Crystal; Symmetry; Functional; CBM effective mass [m_0]
YSc₂InN₄; I4̄m2; DFT (PBE); 0.31